a regular Si-N bond near the interface of nitrided SiO2 on 4H-SiC(11-20) (0.8 Å into the 4H-SiC from interface 1, total charge 0, reaction: Si-N + H2 → Si-H + H-N) was studied in r2SCAN+rVV10 (remark: one path at one site in one model; not checked against measurements), where its initial-state energy on the reaction path, measured from the bare neutral site and isolated H2 equals 0.10 eV, its E_TS relative to neutral site + H2(g) equals 2.17 eV and its final-state energy relative to the isolated neutral site and gas-phase H2 equals 1.26 eV.

V_O near the a-SiO2/a-InGaZnO4 interface, model 2 (1.8 Å into the amorphous SiO2 from interface 2, total charge 0, reaction: the O vacancy + H2 → 2 H on its cations) was studied in RPBE (remark: one path at one site in one model; not checked against measurements), where its initial-state energy on the reaction path, measured from the bare neutral site and isolated H2 equals 0.22 eV, its E_TS relative to neutral site + H2(g) equals 2.18 eV and its final-state energy relative to the isolated neutral site and gas-phase H2 equals 0.61 eV.

host Ga-O bond close to the interface of an amorphous HfO2 film on amorphous InGa3Zn2O8 (2.2 Å into the amorphous InGa3Zn2O8 from interface 1, total charge 0, reaction: Ga-O + H2 → Ga-H + H-O) was studied in DFT (r2SCAN) (remark: one path at one site in one model; the bonds that change differ from those named; not checked against measurements), where its initial-state energy on the reaction path, measured from the bare neutral site and isolated H2 equals 0.35 eV, its E_TS relative to neutral site + H2(g) equals 1.72 eV and its final-state energy relative to the isolated neutral site and gas-phase H2 equals 0.32 eV.

Within RPBE, an O vacancy near the interface of amorphous Al2O3 on amorphous InGaZnO4 (6.4 Å into the amorphous InGaZnO4 from interface 1, total charge 0, reaction: the O vacancy + H2 → 2 H on its cations) (remark: one path at one site in one model; an end point may not be fully relaxed; not checked against measurements) is found to have an initial-state energy on the reaction path, measured from the bare neutral site and isolated H2 of 0.94 eV.

Within RPBE, near-interface oxygen vacancy in a-HfO2/a-In3GaZn2O8 (1.4 Å into the amorphous HfO2 from interface 2, total charge 0, reaction: the O vacancy + H2 → 2 H on its cations) (remark: one path at one site in one model; the H2 is bound to the site; the start is hardly a minimum; not checked against measurements) is found to have an initial-state energy on the reaction path, measured from the bare neutral site and isolated H2 of 1.49 eV.

an O vacancy near the interface of monoclinic HfO2(001) on amorphous SiO2 (2.5 Å into the monoclinic HfO2 from interface 1, total charge 0, reaction: among the atoms of the O vacancy + H2, a step that breaks Hf-H and forms Hf-H and Hf-H) was studied in RPBE (remark: one path at one site in one model; the start was held apart, and is no minimum; not checked against measurements), where its initial-state energy on the reaction path, measured from the bare neutral site and isolated H2 equals 0.54 eV.

Within hybrid DFT (HSE06), a regular Ga-O bond near the interface of amorphous SiO2 on β-Ga2O3(010) (1.5 Å into the β-Ga2O3 from interface 1, total charge 0, reaction: Ga-O + H2 → Ga-H + H-O) (remark: one path at one site in one model; not checked against measurements) is found to have an initial-state energy on the reaction path, measured from the bare neutral site and isolated H2 of 0.98 eV, an E_TS relative to neutral site + H2(g) of 2.21 eV and a final-state energy relative to the isolated neutral site and gas-phase H2 of 1.50 eV.

Within hybrid DFT (HSE06), near-interface oxygen vacancy in a-Al2O3/a-SiO2 (0.6 Å into the amorphous Al2O3 from interface 1, total charge 0, reaction: the O vacancy + H2 → 2 H on its cations) (remark: one path at one site in one model; not checked against measurements) is found to have an initial-state energy on the reaction path, measured from the bare neutral site and isolated H2 of 0.76 eV, an E_TS relative to neutral site + H2(g) of 1.47 eV and a final-state energy relative to the isolated neutral site and gas-phase H2 of -0.38 eV.

Within RPBE, a regular Si-O bond near the interface of orthorhombic Hf0.5Zr0.5O2(100) on amorphous SiO2 (0.6 Å into the amorphous SiO2 from interface 1, total charge 0, reaction: Si-O + H2 → Si-H + H-O) (remark: one path at one site in one model; may include a change elsewhere in the stack; not checked against measurements) is found to have an initial-state energy on the reaction path, measured from the bare neutral site and isolated H2 of 0.10 eV, an E_TS relative to neutral site + H2(g) of 2.83 eV and a final-state energy relative to the isolated neutral site and gas-phase H2 of 2.23 eV.

an O vacancy near the interface of amorphous HfO2 on amorphous InGaZn4O7 (1.0 Å into the amorphous HfO2 from interface 1, total charge 0, reaction: the O vacancy + H2 → 2 H on its cations) was studied in hybrid DFT (HSE06) (remark: one path at one site in one model; not checked against measurements), where its initial-state energy on the reaction path, measured from the bare neutral site and isolated H2 equals 0.50 eV, its E_TS relative to neutral site + H2(g) equals 0.65 eV and its final-state energy relative to the isolated neutral site and gas-phase H2 equals -1.02 eV.

a regular Ge-Ge bond near the interface of GeO2 on Ge(001) (1.1 Å into the Ge from interface 1, total charge 0, reaction: Ge-Ge + H2 → Ge-H + H-Ge) was studied in DFT (r2SCAN) (remark: one path at one site in one model; the reactants have a lower arrangement; not checked against measurements), where its initial-state energy on the reaction path, measured from the bare neutral site and isolated H2 equals 0.72 eV.

a regular Al-O bond near the interface of Al2O3 on Ge(001) (0.9 Å into the amorphous Al2O3 from interface 1, the upper (001) face of Ge against Al2O3, total charge 0, reaction: Al-O + H2 → Al-H + H-O) was studied in RPBE (remark: one path at one site in one model; not checked against measurements), where its initial-state energy on the reaction path, measured from the bare neutral site and isolated H2 equals 0.38 eV and its E_TS relative to neutral site + H2(g) equals 2.73 eV.

an S vacancy near the interface of amorphous HfO2 on monolayer WS2 (1.5 Å into the monolayer WS2 from interface 1, total charge 0, reaction: the S vacancy + H2 → 2 H on its cations) was studied in HSE06+D3(BJ) (remark: one path at one site in one model; not checked against measurements), where its initial-state energy on the reaction path, measured from the bare neutral site and isolated H2 equals 0.08 eV, its E_TS relative to neutral site + H2(g) equals 0.65 eV and its final-state energy relative to the isolated neutral site and gas-phase H2 equals -0.61 eV.

Within HISS, a normal Si-Si bond close to the Si(001)/SiO2 interface in model 2 (1.9 Å into the Si from interface 1, total charge 0, reaction: Si-Si + H2 → Si-H + H-Si) (remark: one path at one site in one model; not checked against measurements) is found to have an initial-state energy on the reaction path, measured from the bare neutral site and isolated H2 of 0.11 eV, an E_TS relative to neutral site + H2(g) of 2.18 eV and a final-state energy relative to the isolated neutral site and gas-phase H2 of -0.12 eV.

an O vacancy near the interface of amorphous La2O3 on amorphous SiO2 (1.8 Å into the amorphous La2O3 from interface 1, total charge 0, reaction: the O vacancy + H2 → 2 H on its cations) was studied in r2SCAN+rVV10 (remark: one path at one site in one model; a lower spin state wasn't relaxed; not checked against measurements), where its initial-state energy on the reaction path, measured from the bare neutral site and isolated H2 equals -0.11 eV and its E_TS relative to neutral site + H2(g) equals 0.08 eV.

a regular Zn-O bond near the interface of amorphous HfO2 on amorphous InGaZnO4 (0.4 Å into the amorphous HfO2 from interface 1, total charge 0, reaction: Zn-O + H2 → Zn-H + H-O) was studied in RPBE (remark: one path at one site in one model; the reactants have a lower arrangement; not checked against measurements), where its initial-state energy on the reaction path, measured from the bare neutral site and isolated H2 equals 1.92 eV.

Within r2SCAN+rVV10, an O vacancy near the interface in Hf0.5Zr0.5O2/SiO2/Si(001) (0.1 Å into the amorphous Hf0.5Zr0.5O2 from interface 2, the first interface of SiO2 with Hf0.5Zr0.5O2, total charge 0, reaction: the O vacancy + H2 → 2 H on its cations) (remark: one path at one site in one model; not checked against measurements) is found to have an initial-state energy on the reaction path, measured from the bare neutral site and isolated H2 of 1.00 eV, an E_TS relative to neutral site + H2(g) of 1.14 eV and a final-state energy relative to the isolated neutral site and gas-phase H2 of -0.65 eV.

Within HISS, near-interface oxygen vacancy in a-HfO2/a-In2O3 (0.6 Å into the amorphous In2O3 from interface 1, total charge 0, reaction: the O vacancy + H2 → 2 H on its cations) (remark: one path at one site in one model; not checked against measurements) is found to have an initial-state energy on the reaction path, measured from the bare neutral site and isolated H2 of 0.62 eV, an E_TS relative to neutral site + H2(g) of 1.84 eV and a final-state energy relative to the isolated neutral site and gas-phase H2 of 0.49 eV.